Crystal & Space group & Functional & Formation energy per atom [eV/atom] \\
\hline
Sc$_{2}$Rh$_{6}$B & Fm$\bar{3}$m, No. 225 & r2SCAN+rVV10 & -0.80 \\